{"formula": "orthorhombic Zr3HfO8", "sg": "Amm2, #38", "case": "under biaxial strain of +0.5% in the (010) plane", "xc": "PBEsol", "effective mass of electrons [m₀]": 0.80}